With r2SCAN, we obtain for HfZrSi2 (space group Pmn21) a resistivity times mean free path along worst axis of 34.9 ×10⁻¹⁶ Ω m².

With r2SCAN, we obtain for IrAu2Sn4 (space group C2/m) a resistivity times mean free path along worst axis of 24.4 ×10⁻¹⁶ Ω m².

With r2SCAN, we obtain for Ge$_{4}$Ni$_{3}$RhY$_{2}$ (space group P$\bar{4}$m2) a resistivity times mean free path along worst axis of 27.1 ×10⁻¹⁶ Ω m².

With r2SCAN, we obtain for AlCuGa$_{2}$La (space group I$\bar{4}$m2) a resistivity times mean free path along worst axis of 24.9 ×10⁻¹⁶ Ω m².